Computed values

## orthorhombic Ga<sub>2</sub>VO<sub>4</sub> in #74
r2SCAN+U+rVV10 results
density: 5.82 g/cm³
decomposition energy (negative if stable): 43 meV atom⁻¹
Fermi-level density of states: 0.05 per eV per atom

## orthorhombic YGa in #63
r2SCAN results
density: 5.51 g/cm³
decomposition energy (negative if stable): -35 meV atom⁻¹
crystal binding energy relative to isolated atoms: 4.25 eV/atom
Fermi-level density of states: 0.53 per eV per atom

## β-GaSe
r2SCAN+rVV10 results
density: 5.02 g/cm³
decomposition energy (negative if stable): -90 meV atom⁻¹
crystal binding energy relative to isolated atoms: 3.54 eV/atom
experiment: density 5.03 g/cm³ (hexagonal)

## tetragonal V<sub>3</sub>Zn<sub>2</sub> in #139
r2SCAN results
density: 6.87 g/cm³
decomposition energy (negative if stable): -11 meV atom⁻¹
crystal binding energy relative to isolated atoms: 3.48 eV/atom
Fermi-level density of states: 0.64 per eV per atom

## La2GdO3 in P-3m1
r2SCAN results
density: 8.25 g/cm³
decomposition energy (negative if stable): 41 meV atom⁻¹
crystal binding energy relative to isolated atoms: 6.44 eV/atom
Fermi-level density of states: 0.48 per eV per atom

## tetragonal Ag<sub>2</sub>MgGeSe<sub>4</sub> in #82
r2SCAN+rVV10 results
density: 5.13 g/cm³
decomposition energy (negative if stable): 29 meV atom⁻¹
crystal binding energy relative to isolated atoms: 3.40 eV/atom

## PrNdSb4 in C2/m
rev-vdW-DF2 results
density: 7.26 g/cm³
decomposition energy (negative if stable): 0 meV atom⁻¹
Fermi-level density of states: 0.28 per eV per atom

## Ti3Ta in Imm2
r2SCAN results
density: 7.67 g/cm³
decomposition energy (negative if stable): 77 meV atom⁻¹
crystal binding energy relative to isolated atoms: 5.43 eV/atom
Fermi-level density of states: 1.05 per eV per atom